Computed values

formula & symmetry & method & high-frequency relative permittivity & ionic permittivity & index of refraction & optical birefringence & sub-gap reflectivity R & electronic part of the polarisability (α$_{el}$) [Å³ per formula unit] \\
\hline
AgScHfS4 & Imma & DFT-r2SCAN & 7.66 & 12.7 & 2.77 & 0.072 & 0.220 & 25.2 \\